First-principles data

Compound  Space group  Functional  Result
Sn4MoTi  I4/mcm, tetragonal  r2SCAN meta-GGA  ρλ figure of merit along the worst transport axis 37.9 ×10⁻¹⁶ Ω m²
MgCs2GeTe4  I-42m, tetragonal  r2SCAN+rVV10  average Bader volume per Cs atom 35.4 Å³; average Bader volume per Mg atom 8.0 Å³; average Bader volume per Ge atom 20.4 Å³; average Bader volume per Te atom 50.4 Å³